- R3m InGaZnO4 with 25% of the In atoms replaced by Nb (3.1×10²¹ cm⁻³), crystal with Ga and Zn in separate layers, periodic array of neutral dopants, at the undoped r2SCAN lattice, site symmetry 3m, no spin-orbit coupling: r2SCAN (remark: not checked against measurements; another form is close in energy, and other methods may prefer it; dopant states pin the Fermi level, so the carrier count is an estimate) mean energy of the majority-spin Nb d level in the conduction band (above the valence band edge) 3.10 eV, bottom of the majority-spin Nb d level in the conduction band (above the valence band edge) 2.19 eV, top of the majority-spin Nb d level in the conduction band (above the valence band edge) 3.56 eV, filling of the majority-spin Nb d level in the conduction band 51 %, share on Nb of the majority-spin Nb d level in the conduction band 74 %
- vacuum-separated HfO2 (101) slab containing 8 cation planes and constructed from the non-centrosymmetric orthorhombic structure (space group Pca2_1), bulk polarization along c, 1×2 supercell, F⁻ bound to the positive termination and F in place of O on the negative one, 3 of each per 73 Å² cell: r2SCAN+rVV10 (remark: the same calculation in HSE06 missed its lab check; the k-mesh can miss a band edge) ionisation energy I from bulk Ev at the surface with positive bound charge 8.40 eV, bulk-based ionization potential (IP) of the negative polar face 7.16 eV
- hydroxylated monoclinic ZrO2 (-111) surface with a bridging OH density of 4.5 nm⁻², reaction [C4H9S]* + MoCl5 → Cl* + [C4H9S]MoCl4 at a full inhibitor layer of butanethiol (bound by BuSH + OH* → C4H9S* + H2O; 3.0 per nm²), 1.33 nm² surface unit cell, gas-phase pressure of 10 Pa: transition-state theory on r2SCAN+rVV10 (remark: not checked against measurements; in the adsorbed product the ligand only bridges to the surface; with estimated vibrations) activation energy from the local Arrhenius slope for gaseous product desorption at 400 °C 1.63 eV, log₁₀ of the Arrhenius prefactor for desorption of the gaseous reaction product, in s⁻¹, at 400 °C 19.6, log10[k_des(product) (s⁻¹)] at 400 °C 7.4
- non-crystalline In-Ga oxide of metal composition In:Ga = 1:2, O atom (bonded to 1 In and 2 Ga; 2.83 Å from the defect) at an O vacancy holding two H (charge 0; as two H on metals; the missing O was bonded to 1 In and 2 Ga; nearest metals Ga at 1.9 Å, In at 2.4 Å, In at 3.1 Å, Ga at 3.3 Å and Ga at 3.4 Å): LAK on r2SCAN geometries (remark: such values missed their lab check; a learned potential made the glass; includes a lasting rearrangement of the glass) C_Q(¹⁷O) 5.59 MHz
- scandium trialuminide [Pm-3m, No. 221], C interstitial (C_i), p(CH4) = p(H2) = 1 bar, assuming no compound formation: PBEsol on rescaled r2SCAN geometries (remark: not checked against measurements) log10 of the carbon solubility (atoms per host atom) at 100 °C -21.5, log10 of the carbon solubility (atoms per host atom) at 400 °C -9.7, log10 of the carbon solubility (atoms per host atom) at 800 °C -4.0
- dissociative (e,2e) reaction of gas-phase SnOCl leading to neutral SnCl and the O⁺ ion: r2SCAN-D4//ωB97X-D3(BJ) (remark: not checked against measurements) 0 K thermochemical threshold energy 17.26 eV
- amorphous multicomponent oxide with In, Ga and Zn cations in a mole ratio of 5:1:6, O atom (bonded to 2 In and 2 Zn; 3.51 Å from the defect) at an O vacancy (charge +2; the missing O was bonded to 1 In and 3 Zn; nearest metals Zn at 2.0 Å, In at 2.3 Å, Zn at 2.4 Å, Zn at 2.5 Å and In at 3.6 Å): LAK on r2SCAN geometries (remark: such values missed their lab check; a learned potential made the glass) C_Q(¹⁷O) 1.72 MHz
- bare Cu(111), Br atom (bonded to Al, and to 3 Cu of the surface) of intact adsorbed AlBr3, coverage 1.14 per nm²: r2SCAN+rVV10 length of the Br–Al bond 2.55 Å, length of the shortest bond from bromine to surface copper 2.70 Å, Br-Cu bond length to surface (max) 2.77 Å, height above the topmost non-hydrogen atom of the adsorbate-free surface 2.3 Å
- neutral Al atom interacting with a neutral Ge atom in vacuum, lowest electronic state found, head-on collision, vs. center-of-mass energy: scalar-relativistic LDA (remark: not checked against measurements) distance of closest approach r0 at E = 1 eV 1.729 Å, distance of closest approach r0 at E = 3 eV 1.634 Å, distance of closest approach r0 at E = 10 eV 1.438 Å, distance of closest approach r0 at E = 30 eV 1.185 Å, distance of closest approach r0 at E = 100 eV 0.900 Å, distance of closest approach r0 at E = 300 eV 0.686 Å
- α-cristobalite SiO2(101) with 4.9 single silanols per nm², reaction O-H* + HfBr4 → O-HfBr3* + HBr (first ligand exchange), 1.63 nm² cell: transition-state theory on r2SCAN+rVV10 (remark: this method missed its lab check on barriers; a lower path may exist) log10 of the rate coefficient in s⁻¹ for crossing the barrier out of the adsorbed state at 400 °C 8.0
- GeSi3 [P-4m2], interstitial Mn, an ordered alloy: r2SCAN (remark: a lower state may be missing) unpaired-spin count for q = +2 5, unpaired-spin count for q = +1 4, unpaired-spin count for q = 0 3, local magnetic moment on the Mn atom in charge state +2, within its PAW sphere 3.87 Bohr magnetons, local magnetic moment on the Mn atom in charge state +1, within its PAW sphere 3.45 Bohr magnetons, local magnetic moment on the Mn atom in charge state 0, within its PAW sphere 3.06 Bohr magnetons
- HF2⁻-induced Si–Si cleavage of SiH2F-SiH3 in water (cluster model for Si), associative attack at 1 molar etchant, with 3 more water molecules included explicitly: ωB97M-V/SMD//B3LYP-D4 (remark: this method missed its lab check; no saddle was found, so a constrained structure stands in for it) electronic energy of TS1 (Si–F bond formation) relative to the isolated reactants -20.5 kJ mol⁻¹
- gas-phase reaction GeH3(OEt) → GeH2(OEt) + H: a collision-limit estimate on ωB97M(2)//PBE0-D3(BJ) (remark: not checked against measurements) log10 of the upper-bound first-order rate constant (s⁻¹) in the high-pressure limit at 200 °C -21.6, log10 of the upper-bound first-order rate constant (s⁻¹) in the high-pressure limit at 300 °C -14.8, log10 of the upper-bound first-order rate constant (s⁻¹) in the high-pressure limit at 400 °C -10.1
- otherwise H-covered Si(110), band of the rock of GeH3 bonded to Si (mixed with the motion of the slab's own bonds; 2 modes per cell) at the reacting site before the step GeH3* → GeH* + H2(g) (at two bonded surface atoms (Si-GeH3 and Si-H)), 1.3 nm² cell: PBEsol harmonic band position averaged over modes with intensities as weights 456 cm^-1
- beta-silicon nitride, O interstitial neighboring the O interstitial (O_i–O_i), charge -1, spin 1/2, about C1 symmetry, nucleus: N with 1 N at 1.36 Å and 2 Si at 1.71 to 2.14 Å, part of the defect and with the most spin: r2SCAN on HSE06 geometries (remark: in a test radical the isotropic part was over 25% off the all-electron value) isotropic part of the nitrogen-14 hyperfine tensor 64.4 MHz, nitrogen-14 anisotropic hyperfine parameter (A∥ − a)/2 38.3 MHz
- dissociative (e,2e) reaction of gas-phase NbF2Cl2 leading to neutral NbFCl2 and the F⁺ ion: PBE0-D3(BJ)//ωB97X-D3(BJ) (remark: not checked against measurements) 0 K thermochemical threshold energy 22.90 eV
- decomposition CH3CH(CH)CH3* → CH3CH(C)CH3* + H* over Al-terminated γ-TiAl(110): RPBE//rev-vdW-DF2 barrier height from the adsorbed reactant to the transition state 0.47 eV
- SiH(GeH3)(SiH3)-SiH3 + H2O2 reaction in water (Si-Si bond oxidation, SiGe cluster model), etchant conc. 1 M, 3 added explicit waters, alternate to the lowest path located, single-step oxidation mechanism: ωB97M-V/SMD//B3LYP-D4 (remark: this method missed its lab check) activation free energy at 25 °C (largest rise from the reactants or any earlier minimum) 142.2 kJ mol⁻¹
- amorphous multicomponent oxide with In, Ga and Zn cations in a mole ratio of 1:3:2, In atom (neighbours O at 2.01, 2.12, 2.17 and 2.59 Å; H at 1.69 Å; nearest metal Ga at 3.07 Å; 1.7 Å from the defect) at an O vacancy holding two H (charge 0; as two H on metals; the missing O was bonded to 2 In and 1 Ga; nearest metals In at 1.8 Å, Ga at 1.8 Å, In at 2.3 Å, Ga at 3.1 Å and Ga at 3.2 Å): HSE06 on r2SCAN geometries (remark: such values missed their lab check, which had only other elements; a learned potential made the glass) ¹¹⁵In quadrupolar coupling constant C_Q -498 MHz, η (EFG) 0.20
- the gas-phase reaction SiBr4 + H2O → SiBr3(OH) + HBr: r2SCAN-D4//PBE0-D3(BJ) (remark: not checked against measurements; the barrier from the reactants' complex may be much higher) enthalpy of activation at 298 K (one step, relative to separated reactants) 68.9 kJ mol⁻¹
- non-crystalline In-Zn oxide of metal composition In:Zn = 1:5, O atom (bonded to 4 Zn; 2.38 Å from the defect) at interstitial H (charge -1; as H on metal; nearest metals Zn at 1.6 Å, Zn at 1.7 Å, Zn at 2.7 Å, Zn at 2.7 Å and Zn at 2.8 Å): r2SCAN (remark: such values missed their lab check; a learned potential made the glass; usually not the lowest form at this charge) C_Q(¹⁷O) -1.72 MHz, η (EFG) 0.38
- gaseous GeF4(PH3), name: tetrafluoro(phosphine)germanium: ωB97M-V//ωB97X-D3(BJ) P 3p AO contribution to the ionized MO (vertical ionization) 54 %, F 2p AO contribution to the ionized MO (vertical ionization) 26 %, P 3s AO contribution to the ionized MO (vertical ionization) 9 %, H 1s AO contribution to the ionized MO (vertical ionization) 6 %, hole-orbital RMS radius (vertical ionisation) 1.7 Å
- TiC [Fm-3m], Si on Ti's site: optB86b-vdW on r2SCAN geometries (remark: not checked against measurements) solution energy of Si relative to bulk Si and bulk Ti 4.32 eV
- InGaZnO4 in a low-density amorphous state at 4.75 g/cm³, O atom (neighbours Ga at 1.82 Å (which has 4 O), Zn at 1.92 Å (4 O), In at 2.14 Å (6 O); 3.97 Å from the defect) at interstitial H (charge -1; as H on metal; nearest metals Zn at 1.7 Å, In at 1.8 Å, Zn at 2.9 Å, In at 3.2 Å and Ga at 3.3 Å): LAK ΔSCF on r2SCAN geometries (remark: not checked against measurements; a learned potential made the glass; usually not the lowest form at this charge; without the cell's charged background, about 0.2 eV higher per unit of positive charge) EB(O 1s) − ⟨EB(O 1s, defect-free film)⟩ -0.61 eV
- gaseous TaH: PBE0-D3(BJ) (remark: spin-orbit coupling is treated only roughly; a ground state's spin is unsure) permanent electric dipole moment 1.57 D, highest occupied molecular orbital (HOMO) energy -5.21 eV, theoretical HOMO–LUMO gap 2.89 eV, zero-point energy (ZPE) 11.1 kJ mol⁻¹, standard molar entropy at 298 K 218 J/(mol K), strongest infrared absorption peak, harmonic wavenumber 1857 cm^-1
- periodic bulk crystal of LaF3 [P-3c1], etch reaction LaF3(s) + PMe3(g) → LaF3(PMe3)(g): rev-vdW-DF2//r2SCAN+rVV10 (remark: only r2SCAN+rVV10 has a lab check's verdict) overall reaction energy, normalized per atom removed 3.11 eV
- bare (110) surface of rutile TiO2, Cl atom (in ClMoO2; bonded to Mo, and to Ti of the surface) of the adsorbed product of the step MoO2Cl2 → MoO2Cl* + Cl*, adsorption density 0.87 nm⁻²: HSE06 ΔSCF on r2SCAN+rVV10 geometries (remark: not checked against measurements; the product may have lower forms) Cl 2p3/2 BE shift (reference: Cl attached to Mo in MoO2Cl2 vapor) -2.03 eV
- wurtzite Al0.75Sc0.25N with Mg on 8.33% of the cation sites and Hf on 8.33% of the cation sites, stress-free, one quasi-random Al28Sc12Hf4Mg4N48 cell, single domain: LDA (remark: not checked against measurements) elastic constant C11 294 GPa, elastic constant C12 156 GPa, elastic constant C13 141 GPa, elastic constant C33 163 GPa, elastic constant C44 101 GPa
- the reaction SiCl3* → SiCl2* + Cl* on Si-terminated CoSi2(111): harmonic transition-state theory on rev-vdW-DF2 (remark: this method missed its lab check on barriers) log10(k1/s⁻¹), forward step, T = 200 °C 9.0, log10(k1/s⁻¹), forward step, T = 300 °C 9.6, log10(k1/s⁻¹), forward step, T = 400 °C 10.1, log10(k_rev/s⁻¹) at 300 °C, per site at unit coverages 10.2
- formation of Ni2Si(s) + 2 SiHCl3(g) + 8 CO(g) + 2 H2(g) from 2 Ni(CO)4(g) + 3 SiH2Cl2(g): rev-vdW-DF2 (remark: this method missed its lab check, putting depositions too far uphill) reaction energy (electronic) 3.80 eV, Gibbs free energy of reaction at 200 °C and 1 bar partial pressure of each gas -0.94 eV, Gibbs free energy of reaction at 300 °C and 1 bar partial pressure of each gas -1.83 eV, Gibbs free energy of reaction at 400 °C and 1 bar partial pressure of each gas -2.71 eV
- reaction Ni(iPr-dad)2(g) + 1/2 Si2H6(g) → NiSi(s) + 10/3 CH3CHCH2(g) + 2 CH3CN(g) + 2 HCN(g) + 7/2 H2(g), iPr-dad: 1,4-diisopropyl-1,4-diazabutadiene: optB88-vdW//rev-vdW-DF2 (remark: this method missed its lab check, putting depositions too far uphill) reaction energy (electronic) 5.62 eV, Gibbs free energy of reaction at 200 °C and 1 bar partial pressure of each gas -2.58 eV, Gibbs free energy of reaction at 300 °C and 1 bar partial pressure of each gas -4.07 eV, Gibbs free energy of reaction at 400 °C and 1 bar partial pressure of each gas -5.55 eV
- Σ37 (743)[-111] symmetric tilt grain boundary in fcc Al: r2SCAN (remark: this method missed its lab check) EGB 0.642 J/m2, interfacial excess volume per unit area 0.41 Å